gas-phase reaction InMe2(OiPr) → InMe(OiPr) + Me by CCSD(T)//PBE0-D3(BJ) (remark: not checked against measurements) -> bond dissociation enthalpy, ΔH_298 259.7 kJ/mol
gas-phase reaction Se(vinyl)Cl → SeCl + vinyl by CCSD(T)//PBE0-D3(BJ) (remark: not checked against measurements) -> bond dissociation enthalpy, ΔH_298 299.3 kJ/mol
the gas-phase reaction Al(iBu)Cl2 → AlCl2 + iBu by ωB97M(2)//PBE0-D3(BJ) (remark: not checked against measurements) -> bond dissociation enthalpy, ΔH_298 338.8 kJ/mol
gas-phase reaction Al(iPr)3 → Al(iPr)2 + iPr by PBE0-D3(BJ) (remark: not checked against measurements) -> bond dissociation enthalpy, ΔH_298 276.4 kJ/mol, molar reaction entropy Δ_rS_m at 298 K and 1 bar 187 J/(mol K)
gas-phase reaction Pt(nacnac)2 → Pt(nacnac) + nacnac, nacnac: N,N'-dimethyl-2,4-pentanediiminato by ωB97M-V//PBE0-D3(BJ) (remark: not checked against measurements) -> bond dissociation enthalpy, ΔH_298 404.8 kJ/mol, ΔG_r at 298 K and 1 bar 322 kJ/mol, ΔG_r at 500 K and 1 bar 266 kJ/mol, ΔG_r at 700 K and 1 bar 212 kJ/mol
gas-phase reaction Ni(thd)2 → Ni(thd) + thd, thd: 2,2,6,6-tetramethyl-3,5-heptanedionato by PBE0-D3(BJ) (remark: not checked against measurements; a ground state's spin is unsure) -> bond dissociation enthalpy, ΔH_298 380.5 kJ/mol, molar reaction entropy Δ_rS_m at 298 K and 1 bar 251 J/(mol K)
gas-phase reaction TeClI → TeCl + I by PBE0-D3(BJ) (remark: spin-orbit coupling is treated only roughly) -> bond dissociation enthalpy, ΔH_298 161.7 kJ/mol, molar reaction entropy Δ_rS_m at 298 K and 1 bar 106 J/(mol K)
the gas-phase reaction AsH2(OMe) → AsH2 + OMe by PBE0-D3(BJ) (remark: not checked against measurements) -> bond dissociation enthalpy, ΔH_298 261.3 kJ/mol, molar reaction entropy Δ_rS_m at 298 K and 1 bar 163 J/(mol K)
gas-phase reaction SbH2(OEt) → SbH2 + OEt by CCSD(T)//PBE0-D3(BJ) (remark: not checked against measurements) -> bond dissociation enthalpy, ΔH_298 274.5 kJ/mol
the gas-phase reaction CoCp(CO)2 → CoCp(CO) + CO by ωB97M-V//PBE0-D3(BJ) (remark: this method missed its lab check; may be wrong, to judge by measurements; unsure, as CCSD(T) disagrees) -> bond dissociation enthalpy, ΔH_298 111.3 kJ/mol, ΔG_r at 298 K and 1 bar 62 kJ/mol, ΔG_r at 500 K and 1 bar 28 kJ/mol, ΔG_r at 700 K and 1 bar -6 kJ/mol
gas-phase reaction AlH2F → AlH2 + F by PBE0-D3(BJ) (remark: not checked against measurements) -> bond dissociation enthalpy, ΔH_298 634.7 kJ/mol, molar reaction entropy Δ_rS_m at 298 K and 1 bar 131 J/(mol K)
the gas-phase reaction CH2Cl2 → CH2Cl + Cl by PBE0-D3(BJ) -> bond dissociation enthalpy, ΔH_298 325.1 kJ/mol, molar reaction entropy Δ_rS_m at 298 K and 1 bar 141 J/(mol K)
the gas-phase reaction GeH3(NCO) → GeH3 + NCO by CCSD(T)//PBE0-D3(BJ) (remark: not checked against measurements) -> bond dissociation enthalpy, ΔH_298 406.1 kJ/mol
gas-phase reaction AlBr3(NCMe) → AlBr3 + MeCN, NCMe: acetonitrile by ωB97M-V//PBE0-D3(BJ) (remark: this method missed its lab check) -> bond dissociation enthalpy, ΔH_298 112.0 kJ/mol, ΔG_r at 298 K and 1 bar 69 kJ/mol, ΔG_r at 500 K and 1 bar 37 kJ/mol, ΔG_r at 700 K and 1 bar 6 kJ/mol
the gas-phase reaction AlCl2(OSiH3) → AlCl2 + OSiH3 by CCSD(T)//PBE0-D3(BJ) (remark: not checked against measurements) -> bond dissociation enthalpy, ΔH_298 561.1 kJ/mol
gas-phase reaction Ti(OMe)3(OtBu) → Ti(OMe)3 + OtBu by ωB97M-V//PBE0-D3(BJ) (remark: not checked against measurements; unsure, as CCSD(T) disagrees) -> bond dissociation enthalpy, ΔH_298 385.4 kJ/mol, ΔG_r at 298 K and 1 bar 322 kJ/mol, ΔG_r at 500 K and 1 bar 276 kJ/mol, ΔG_r at 700 K and 1 bar 230 kJ/mol
gas-phase reaction InMe2(CH2tBu) → InMe2 + CH2tBu by ωB97M(2)//PBE0-D3(BJ) (remark: not checked against measurements) -> bond dissociation enthalpy, ΔH_298 261.5 kJ/mol
gas-phase reaction GaBr3(PMe3) → GaBr3 + PMe3 by CCSD(T)//PBE0-D3(BJ) -> bond dissociation enthalpy, ΔH_298 144.5 kJ/mol
the gas-phase reaction TaBr2 → TaBr + Br by CCSD(T)//PBE0-D3(BJ) (remark: a ground state's spin is unsure; spin-orbit coupling is treated only roughly) -> bond dissociation enthalpy, ΔH_298 453.3 kJ/mol
the gas-phase reaction AsH2(NMe2) → AsH2 + NMe2 by ωB97M(2)//PBE0-D3(BJ) (remark: not checked against measurements) -> bond dissociation enthalpy, ΔH_298 234.6 kJ/mol
gas-phase reaction InMe2(OH) → InMe2 + OH by ωB97M(2)//PBE0-D3(BJ) (remark: not checked against measurements) -> bond dissociation enthalpy, ΔH_298 396.4 kJ/mol
gas-phase reaction SbMeCl2 → SbCl2 + Me by ωB97M(2)//PBE0-D3(BJ) -> bond dissociation enthalpy, ΔH_298 254.2 kJ/mol
gas-phase reaction Hf(OMe)3(OSiMe3) → Hf(OMe)3 + OSiMe3 by PBE0-D3(BJ) (remark: not checked against measurements) -> bond dissociation enthalpy, ΔH_298 546.4 kJ/mol, molar reaction entropy Δ_rS_m at 298 K and 1 bar 213 J/(mol K)
gas-phase reaction InF3(NH2Me) → InF3 + MeNH2 by ωB97M-V//PBE0-D3(BJ) (remark: this method missed its lab check) -> bond dissociation enthalpy, ΔH_298 150.7 kJ/mol, ΔG_r at 298 K and 1 bar 109 kJ/mol, ΔG_r at 500 K and 1 bar 79 kJ/mol, ΔG_r at 700 K and 1 bar 49 kJ/mol